DFT results

Formula	Space group	Functional	Density of states within about 0.2 eV of the Fermi level [states/eV per atom]	Largest spin moment on one atom [μB]
W2CrMn3	R-3m	DFT-LDA	1.419	0.000